DFT results

Calculations on Ba2P2S6 (space group P21/c) (at 300 K) with r2SCAN+rVV10 yield a cubic-to-harmonic force ratio in percent at classical thermal displacements of 16, a Γ<sub>4ph</sub> as a percentage of Γ<sub>total</sub> for heat-carrying phonons of 7 and an off-diagonal contribution to lattice thermal conductivity in percent of 7.

With r2SCAN, we obtain for BaAl<sub>4</sub>Sb<sub>2</sub>O<sub>12</sub> (space group I4/m) (at 300 K) a cubic-to-harmonic force ratio in percent at classical thermal displacements of 11, a Γ<sub>4ph</sub> as a percentage of Γ<sub>total</sub> for heat-carrying phonons of 3 and an off-diagonal contribution to lattice thermal conductivity in percent of 6.

Calculations on DyP<sub>5</sub> (space group P2<sub>1</sub>/m) (at 600 K) with r2SCAN yield a cubic-to-harmonic force ratio in percent at classical thermal displacements of 23, a Γ<sub>4ph</sub> as a percentage of Γ<sub>total</sub> for heat-carrying phonons of 6 and an off-diagonal contribution to lattice thermal conductivity in percent of 4.

With r2SCAN, we obtain for SrAlSiN<sub>3</sub> (space group P2<sub>1</sub>) (at 600 K) a cubic-to-harmonic force ratio in percent at classical thermal displacements of 17, a Γ<sub>4ph</sub> as a percentage of Γ<sub>total</sub> for heat-carrying phonons of 8 and an off-diagonal contribution to lattice thermal conductivity in percent of 7.

With r2SCAN, we obtain for ordered Mg<sub>0.5</sub>Zn<sub>0.5</sub>SiAs<sub>2</sub> (space group I-4) (at 300 K) a cubic-to-harmonic force ratio in percent at classical thermal displacements of 17, a Γ<sub>4ph</sub> as a percentage of Γ<sub>total</sub> for heat-carrying phonons of 10 and an off-diagonal contribution to lattice thermal conductivity in percent of 0.00.

With r2SCAN, we obtain for SrPdVO<sub>5</sub> (space group P-1) (at 300 K) a cubic-to-harmonic force ratio in percent at classical thermal displacements of 16, a Γ<sub>4ph</sub> as a percentage of Γ<sub>total</sub> for heat-carrying phonons of 7 and an off-diagonal contribution to lattice thermal conductivity in percent of 8.

Calculations on ZnRuTeO6 (space group P42nm) (at 600 K) with r2SCAN yield a cubic-to-harmonic force ratio in percent at classical thermal displacements of 19, a Γ<sub>4ph</sub> as a percentage of Γ<sub>total</sub> for heat-carrying phonons of 9 and an off-diagonal contribution to lattice thermal conductivity in percent of 8.

With r2SCAN+rVV10, we obtain for ordered BaTe<sub>0.2</sub>Se<sub>0.8</sub> (space group Immm) (at 600 K) a cubic-to-harmonic force ratio in percent at classical thermal displacements of 27, a Γ<sub>4ph</sub> as a percentage of Γ<sub>total</sub> for heat-carrying phonons of 21 and an off-diagonal contribution to lattice thermal conductivity in percent of 11.

Calculations on Ca3GaN3 (space group Cmcm) (at 600 K) with r2SCAN yield a cubic-to-harmonic force ratio in percent at classical thermal displacements of 23, a Γ<sub>4ph</sub> as a percentage of Γ<sub>total</sub> for heat-carrying phonons of 13 and an off-diagonal contribution to lattice thermal conductivity in percent of 19.

With r2SCAN, we obtain for LaY(AsO4)2 (space group I-4) (at 600 K) a cubic-to-harmonic force ratio in percent at classical thermal displacements of 20, a Γ<sub>4ph</sub> as a percentage of Γ<sub>total</sub> for heat-carrying phonons of 7 and an off-diagonal contribution to lattice thermal conductivity in percent of 14.

Calculations on Ba<sub>2</sub>Mg(BO<sub>3</sub>)<sub>2</sub> (space group R-3m) (at 600 K) with r2SCAN yield a cubic-to-harmonic force ratio in percent at classical thermal displacements of 20, a Γ<sub>4ph</sub> as a percentage of Γ<sub>total</sub> for heat-carrying phonons of 33 and an off-diagonal contribution to lattice thermal conductivity in percent of 30.

Calculations on ZnAlCrO<sub>4</sub> (space group Imma) (at 300 K) with r2SCAN+U yield a cubic-to-harmonic force ratio in percent at classical thermal displacements of 14, a Γ<sub>4ph</sub> as a percentage of Γ<sub>total</sub> for heat-carrying phonons of 3 and an off-diagonal contribution to lattice thermal conductivity in percent of 1.

Calculations on LaAuO<sub>3</sub> (space group Pbcm) (at 300 K) with r2SCAN yield a cubic-to-harmonic force ratio in percent at classical thermal displacements of 15, a Γ<sub>4ph</sub> as a percentage of Γ<sub>total</sub> for heat-carrying phonons of 4 and an off-diagonal contribution to lattice thermal conductivity in percent of 3.

With r2SCAN, we obtain for Cu<sub>2</sub>SiSeS<sub>2</sub> (space group Imm2) (at 300 K) a cubic-to-harmonic force ratio in percent at classical thermal displacements of 20, a Γ<sub>4ph</sub> as a percentage of Γ<sub>total</sub> for heat-carrying phonons of 14 and an off-diagonal contribution to lattice thermal conductivity in percent of 2.

With r2SCAN, we obtain for SrHCl (space group P4/nmm) (at 300 K) a cubic-to-harmonic force ratio in percent at classical thermal displacements of 19, a Γ<sub>4ph</sub> as a percentage of Γ<sub>total</sub> for heat-carrying phonons of 17 and an off-diagonal contribution to lattice thermal conductivity in percent of 3.

Calculations on La3AlO6 (space group Cmc21) (at 600 K) with r2SCAN yield a cubic-to-harmonic force ratio in percent at classical thermal displacements of 22, a Γ<sub>4ph</sub> as a percentage of Γ<sub>total</sub> for heat-carrying phonons of 14 and an off-diagonal contribution to lattice thermal conductivity in percent of 31.

Calculations on Ba<sub>2</sub>CaFeO<sub>6</sub> (space group Fm-3m) (at 600 K) with r2SCAN+U yield a cubic-to-harmonic force ratio in percent at classical thermal displacements of 27, a Γ<sub>4ph</sub> as a percentage of Γ<sub>total</sub> for heat-carrying phonons of 18 and an off-diagonal contribution to lattice thermal conductivity in percent of 14.

With r2SCAN, we obtain for Nd<sub>3</sub>WO<sub>6</sub>(BO<sub>3</sub>) (space group P6<sub>3</sub>) (at 300 K) a cubic-to-harmonic force ratio in percent at classical thermal displacements of 14, a Γ<sub>4ph</sub> as a percentage of Γ<sub>total</sub> for heat-carrying phonons of 7 and an off-diagonal contribution to lattice thermal conductivity in percent of 15.

With r2SCAN, we obtain for MgAgAs-type ErPtSb (at 300 K) a cubic-to-harmonic force ratio in percent at classical thermal displacements of 16, a Γ<sub>4ph</sub> as a percentage of Γ<sub>total</sub> for heat-carrying phonons of 8 and an off-diagonal contribution to lattice thermal conductivity in percent of 1.

With r2SCAN+rVV10, we obtain for Cd<sub>4</sub>BeSe<sub>5</sub> (space group I-4) (at 300 K) a cubic-to-harmonic force ratio in percent at classical thermal displacements of 23, a Γ<sub>4ph</sub> as a percentage of Γ<sub>total</sub> for heat-carrying phonons of 17 and an off-diagonal contribution to lattice thermal conductivity in percent of 3.

With r2SCAN, we obtain for LaB3O6 (space group C2/c) (at 600 K) a cubic-to-harmonic force ratio in percent at classical thermal displacements of 17, a Γ<sub>4ph</sub> as a percentage of Γ<sub>total</sub> for heat-carrying phonons of 21 and an off-diagonal contribution to lattice thermal conductivity in percent of 21.

With r2SCAN, we obtain for MgSO<sub>4</sub> (space group Pnma) (at 600 K) a cubic-to-harmonic force ratio in percent at classical thermal displacements of 17, a Γ<sub>4ph</sub> as a percentage of Γ<sub>total</sub> for heat-carrying phonons of 18 and an off-diagonal contribution to lattice thermal conductivity in percent of 16.

Calculations on Bi<sub>2</sub>O<sub>2</sub>(SeO<sub>4</sub>) (space group Ccce) (at 300 K) with r2SCAN yield a cubic-to-harmonic force ratio in percent at classical thermal displacements of 15, a Γ<sub>4ph</sub> as a percentage of Γ<sub>total</sub> for heat-carrying phonons of 17 and an off-diagonal contribution to lattice thermal conductivity in percent of 28.

Calculations on ordered Mg<sub>0.5</sub>Zn<sub>0.5</sub>Te (space group Pmn2<sub>1</sub>) (at 300 K) with r2SCAN+rVV10 yield a cubic-to-harmonic force ratio in percent at classical thermal displacements of 23, a Γ<sub>4ph</sub> as a percentage of Γ<sub>total</sub> for heat-carrying phonons of 19 and an off-diagonal contribution to lattice thermal conductivity in percent of 1.